| Crystal | Space group | System | Theory | Remark | Result |
|---|---|---|---|---|---|
| gas-phase EI fragmentation pathway Rh(CO)₂(NO) + e⁻ → [Rh(CO)₂]⁺ + NO + 2e⁻ | - | - | r2SCAN-D4//ωB97X-D3(BJ) | not checked against measurements; a ground state's spin is unsure | thermochemical threshold at 0 K 10.33 eV |
| the reactant complex of the gas-phase ligand exchange WO2Cl2 + AlI3 → WO2ClI + AlClI2 | - | singlet | PW6B95-D3(BJ)//ωB97X-D3(BJ) | not checked against measurements | ΔH(298 K) relative to separated reactants -108.7 kJ mol⁻¹ |
| a free-standing (001) film of 4 cation layers cut from non-polar orthorhombic (Pbcn) HfO2 | - | indexed on a 4.9 × 5.7 × 5.2 Å cell, bare | r2SCAN+rVV10 | this method missed its lab check | interlayer relaxation between cation layers 1 and 2 relative to the bulk (numbered from the surface, averaged over both faces) -2.0 %; interlayer relaxation between cation layers 2 and 3 relative to the bulk (numbered from the surface, averaged over both faces) 1.8 % |
| CH₂CCH adspecies on the Si termination of TaSi₂(101̄2) | - | - | r2SCAN+rVV10//rev-vdW-DF2 | the same calculation in rev-vdW-DF2 missed its lab check; the surface itself rearranges | E_form using CH₄ gas and H₂ gas as references 3.15 eV |
| monoclinic ZrO₂ | No. 14 | V(O)–Si(Zr) complex, most stable configuration of each charge state | DD-r2SCAN | not checked against measurements | (0/1-) level relative to the valence band maximum 4.88 eV; pressure coefficient of ε(0/-1) − EV 8 meV/GPa; pressure coefficient of the (0/-1) transition level relative to the conduction band, as depth below the CBM -6 meV/GPa |
| regular Al-O bond near the interface of Al2O3 on Al0.25Ga0.75N(0001) | - | 1.6 Å into the amorphous Al2O3 from interface 1, the Ga face, (0001), of Al0.25Ga0.75N against Al2O3, total charge 0, reaction: among the atoms of Al-O + HF, a step that breaks O-Al, Al-F, O-H and Al-F and forms O-H, O-Al, Al-F and Al-F | HSE06 hybrid DFT | one path at one site in one model; a more direct path may be much lower; not checked against measurements | ETS relative to neutral site + HF(g) 1.60 eV |
| bare Cu(111) | - | (diisopropylamino)silane adsorbed on a full inhibitor layer of aniline (bound by aniline → C6H6N* + ½ H2; 5.4 per nm²), 1.48 nm² cell | optB88-vdW//r2SCAN+rVV10 | not checked against measurements | adsorption energy for molecular (undissociated) adsorption, negative if favourable -0.59 eV |
| the reaction Mo(NH2)I* → MoI* + NH2* on Mo/N-terminated β-Mo2N(001) | - | - | optB88-vdW//rev-vdW-DF2 | the same calculation in rev-vdW-DF2 missed its lab check; the program warned about an electronic state | transition-state energy relative to the adsorbed reactant 1.14 eV |
| the gas-phase reaction HfF4(NH2Me) → HfF4 + MeNH2 | - | - | r2SCAN-D4//PBE0-D3(BJ) | not checked against measurements | bond dissociation enthalpy at 298 K 108.8 kJ mol⁻¹ |
| amorphous InGaZnO₄ quenched at 3 K/ps | - | O atom (bonded to 1 In and 3 Ga; 3.65 Å from the defect) at an O vacancy holding one H (charge +1; as H on metal; the missing O was bonded to 3 In and 1 Zn; nearest metals In at 2.1 Å, In at 2.1 Å, In at 2.5 Å, Zn at 2.7 Å and Ga at 3.1 Å) | r2SCAN meta-GGA | such values missed their lab check; a learned potential made the glass | nuclear quadrupole coupling constant C_Q of ¹⁷O -2.71 MHz; asymmetry ηQ of the quadrupole coupling tensor 0.27 |
| gas-phase reaction P(nPr)3 → PH(nPr)2 + propene | - | - | CCSD(T)//PBE0-D3(BJ) | not checked against measurements | ΔH‡ (298 K), one step 297.3 kJ mol⁻¹ |
| zinc-blende ZnTe | - | point defect Mgᵢ | HSE06 hybrid DFT | a lower state may be missing; the guest may have taken a host atom's site; spin-orbit coupling matters here, and is left out; this method missed its lab check | (2+/0) level relative to the valence band maximum 1.36 eV; (2+/0) level's depth below the conduction band minimum 0.96 eV |
| CoP | Pnma | - | RPBE//rev-vdW-DF2 | not checked against measurements | ΔGf(200 °C) in the harmonic approximation, relative to solid Co and black P -0.528 eV per atom; ΔGf(300 °C) in the harmonic approximation, relative to solid Co and black P -0.525 eV per atom; ΔGf(400 °C) in the harmonic approximation, relative to solid Co and black P -0.521 eV per atom |
| the gas-phase reaction PMe2(SiMe3) → PMe2 + SiMe3 | - | - | ωB97M(2)//PBE0-D3(BJ) | - | bond dissociation enthalpy at 298 K 303.7 kJ mol⁻¹ |
| HCl* + O* → OH* + Cl* on an Al/Co-terminated CoAl(110) slab | - | - | harmonic transition-state theory on r2SCAN+rVV10//rev-vdW-DF2 | the same calculation in rev-vdW-DF2 missed its lab check on barriers; the slab's lower magnetic state isn't used | log₁₀(k1/s⁻¹), forward step, per site with θ = 1 for each adsorbed reactant, T = 200 °C 13.0; log₁₀(k1/s⁻¹), forward step, per site with θ = 1 for each adsorbed reactant, T = 300 °C 13.1; log₁₀(k1/s⁻¹), forward step, per site with θ = 1 for each adsorbed reactant, T = 400 °C 13.1; log10 of the reverse rate constant in s⁻¹ at 300 °C, per site at unit coverages 0.6 |
| cubic Mo | No. 229 | point defect Mg(Mo) | r2SCAN meta-GGA | - | relaxation volume V_rel calculated with a supercell of 216 lattice sites 0.7 Å^3; d_min(defect–Mo) 2.78 angstrom; Bader net charge of the magnesium atom forming the defect 1.57 e |
| elementary step CH₂CHCH₂* → CH₂CHCH* + H* on CoSi(100) (Co/Si termination, Si precoverage 13.7 nm⁻²) | - | A = 1.17 nm² | harmonic transition-state theory on optB88-vdW//rev-vdW-DF2 | the same calculation in rev-vdW-DF2 missed its lab check on clean surfaces' barriers; the surface itself rearranges; the barrier may be far too high, as the path may not begin at the reactant's lowest pose | log10 of the reverse rate constant in s⁻¹ at 300 °C, per site at unit coverages -2.9 |
| 4H-SiC | - | point defect B(Si), 4H polytype, charge 0, spin 1/2, on the hexagonal site of Si, about Cs symmetry, nucleus: C with 1 B at 1.65 Å and 3 Si at 1.91 to 1.92 Å, 3.12 Å from the atom with the most spin, mean of 2 alike | DD-PBE0 on HSE06 geometries | - | isotropic ¹³C hyperfine coupling constant 7.12 MHz; dipolar part of the ¹³C hyperfine interaction, (A∥ − A_iso)/2 4.55 MHz; spin density integrated over the atom's Voronoi cell 0.040 electrons |
| hydrogen-passivated Si₀.₅Ge₀.₅(100)-2×1 surface with a single H bonded to every dimer atom | - | etch step (*GeH)(*Si)2SiF + HF(g) → (*GeH)(*Si)SiF2 + *SiH (HF breaking the Si-Si back bond), 1.22 nm² surface cell, reaction at Si breaking its 2.36 Å bond, initial-state bond distances 1.62 Å (F), 2.35 Å (Si), 2.36 Å (Si) and 2.46 Å (Ge) | r2SCAN+rVV10 | one random arrangement of the alloy | r(Si–F) (newly formed bond, product) 1.60 angstrom; r(Si–H) (newly formed bond, product) 1.49 angstrom |
| diamond cubic Si | No. 227 | point defect Fe(Si), charge +1, spin 3/2, about Cs symmetry, nucleus: Si with 3 Si at 2.35 Å and 1 Fe at 2.43 Å, 2.43 Å from the atom with the most spin | HSE06 hybrid DFT | not fully relaxed; may be spin-contaminated; not a gapped ground state in this method; sensitive to the k-mesh; rough, as it's sensitive to the k-mesh; the isotropic part lacks core polarization | smallest-magnitude principal value of the ²⁹Si hyperfine tensor 33.3 MHz; ²⁹Si A-tensor principal component of second-largest magnitude 33.5 MHz; largest-magnitude principal component of A(²⁹Si) 64.1 MHz |
| amorphous SiO2 with 4.1 OH per nm² | - | reaction O-H* + Ru(EtCp)(dmpd) → O-Ru(EtCp)* + Hdmpd (Ru(EtCp)(dmpd) = (2,4-dimethylpentadienyl)(ethylcyclopentadienyl)ruthenium) at a full inhibitor layer of (dimethylamino)trimethylsilane (bound by SiMe3(NMe2) + H* → SiC3H9* + C2H7N; 2.8 per nm²), less one molecule per cell,, 1.45 nm² cell, gas at 10 Pa | transition-state theory on r2SCAN+rVV10 | not checked against measurements; from a constrained structure, not a true saddle; one patch of a glass that a learned potential made; the slab has a lower form; the top may be a constrained point on the way into the layer; with estimated vibrations | log10(r_net / s⁻¹) per site at 150 °C, competing reactions neglected -13.9; log10(r_net / s⁻¹) per site at 250 °C, competing reactions neglected -11.6; log10(r_net / s⁻¹) per site at 350 °C, competing reactions neglected -9.9 |
| exit-channel complex of the gas-phase Pt(CH₂CHCH₂)₂ + Si₂H₆ → Pt(CH₂CHCH₂)(SiH₃) + SiH₃CH₂CHCH₂ silylation | - | spin singlet | ωB97X-D3(BJ) | - | S − S(separated reactants) at 298 K and 1 bar -154.6 J/(mol K); C–Si bond length for the shorter additional bond between the two reactants 2.84 angstrom; Mayer BO (C-Si, shorter additional reactant–reactant bond) 0.15; C···Si separation in the longer of the additional bonds joining the reactants 3.07 angstrom; Mayer bond order of the longer additional C-Si bond between the two reactants 0.16; total Hirshfeld charge of the reactant 1 fragment 0.14 e |
| transformation of SiF(OSiH₃)₃ plus H₂O into HF plus Si(OH)(OSiH₃)₃ under aqueous conditions | - | 1 mol dm⁻³ in pure water, undissociated forms, no explicit solvent | LC-ωPBE-D3(BJ)/SMD//B3LYP-D4 | checked against only a few measurements; the continuum hydrates HF too weakly | ΔG_rxn at 25 °C 30.3 kJ mol⁻¹ |
| monoclinic (P21/c) Hf0.5Zr0.5O2 | - | clamped to the polar phase's (001) plane at 0% biaxial strain, in its own lowest orientation, one quasi-random Hf16Zr16O64 cell | DFT-LDA | not checked against measurements | film energy relative to the polar orthorhombic phase (Pca2_1) film -39.8 meV per formula unit |